DFT results

Task: estimate the GGA-PBE result for ordered In0.5Al1.5BN3 in Cm (remark: doubtful: it includes the strain energy of another functional's geometry).
Answer: energy of formation -0.6 eV per atom

Q: What does PET-OMat-S (machine-learned potential) give for Mg4VN4 in P-43m?
A: The bulk modulus is 126 GPa.

Q: What does r²SCAN give for PdPtSn8 in C222 (+3% [100] uniaxial strain) (remark: doubtful)?
A: The density of states within about 0.2 eV of the Fermi level is 0.360 states/eV per atom and the energy relative to the unstrained cell is 5.036 meV/atom.

Q: What does optB88-vdW give for ordered HfS1.2Se0.4Te0.4 in Cm (remark: doubtful)?
A: The density of states within about 0.4 eV of the Fermi level is 0.116 states/eV per atom.

Q: What does MACE-MPA-0 (machine-learned potential) give for Bi3Sb in Pm?
A: The energy of formation is 0.0 eV per atom.

Q: What does GGA-PBEsol give for ordered Ga0.75Al0.25P0.75Sb0.25 in P3m1 (-1.5% equibiaxial strain in (10-10))?
A: The lattice constant c is 12.91 Å, the density is 4.301 g/cm³, the mean distance to the nearest neighbour is 2.374 Å, the shortest distance from Sb to its first shell of neighbours is 2.540 Å, the longest distance from Sb to its first shell of neighbours is 2.602 Å and the strain normal to the (10-10) plane is 1.066 %.

Task: estimate the GLLB-SC result for Sn2PtS6 in P-3m1 (remark: doubtful).
Answer: hole mass (harmonic mean over directions) 1.480 m_e

Task: estimate the GGA-PBEsol result for ordered BaHf0.5Zr0.5O3 in Fm-3m (+1% equibiaxial strain in (001)).
Answer: density 7.210 g/cm³, mean distance to the nearest neighbour 2.259 Å, shortest distance from Zr to its first shell of neighbours 2.085 Å, longest distance from Zr to its first shell of neighbours 2.119 Å and strain normal to the (001) plane -0.490 %

Task: estimate the PBE+U result for Gd4NiAs in P4/mcc.
Answer: net moment 5.2 μB per atom

Task: estimate the r²SCAN result for NbOTe in Pmn2_1 (remark: doubtful: it includes the strain energy of another functional's geometry).
Answer: energy of formation -1.4 eV per atom

Task: estimate the GGA-PBEsol result for Ruddlesden–Popper Li2SrNb2O7 in I4/mmm (-3% equibiaxial strain in (001)).
Answer: strain normal to the (001) plane 4.446 %

Q: What does WC give for GaAl2PAs2 in P3m1 (+2% biaxial strain in the (0001) plane)?
A: The volume is 23 Å³ per atom.

Q: What does r²SCAN give for fcc hafnium?
A: The density of states within about 0.2 eV of the Fermi level is 1.401 states/eV per atom.

Q: What does SevenNet-0 (machine-learned potential) give for CsPbF3 (cesium lead fluoride) in I4/mcm?
A: The energy relative to the Pm-3m structure is -6.26 meV/atom.

Q: What does rVV10 give for AgNi3Al4 in P4/mmm?
A: The volume is 13 Å³ per atom.

Task: estimate the GGA-PBEsol result for CoMn in R-3m (+2.4% shear strain between [11-20] and [0001]) (remark: doubtful).
Answer: net moment 0.0 μB per atom